DFT results

formula & symmetry & theory & Li K-edge XANES first-peak cross section (BSE) [Mb] \\
\hline
Rb2LiAlF6 & #164 & the Bethe-Salpeter equation for an X-ray absorption spectrum (on r2SCAN's bands) & 8.500 \\
LiHF2 & #166 & the Bethe-Salpeter equation for an X-ray absorption spectrum (on r2SCAN's bands) & 7.320 \\